Simulation summary

Formula, System, Method, Remark, Activation barrier for a jump into an adjacent vacant Ta site [eV]
Ta-site Pt in amorphous Ta39Al14N47, site average, DFT (r2SCAN), not checked against measurements; a learned potential made the glass; some hops don't start from their lowest state; sites were chosen for an easy hop of the host's atom, 1.16